DFT results

With PET-OMat-S (machine-learned potential), we obtain for Zn₂SeTe (space group No. 160) (R3m-ordered, unlike-pair fraction 50%) an average volume per atom of 27 Å³/atom.